First-principles data

We ran PBEsol on H at the [0001]-tilt Σ7 (21-30) symmetric grain boundary in hcp Ru (1.64 solutes per nm² of boundary) (remark: the same calculation in r2SCAN missed its lab check) and found that its segregation energy from its most stable site in bulk Ru (negative if bound) (most stable site) is -0.31 eV.